First-principles data

A neutral Sb atom on Si's site in clean silicon(001)-2×1 with its top two layers of germanium (2.36 nm² supercell) was studied in r2SCAN+rVV10 (remark: includes a rearrangement of the surface), where its mean length of the Sb atom's bonds to the host (in the third atomic layer (under a dimer row)) equals 2.71 Å.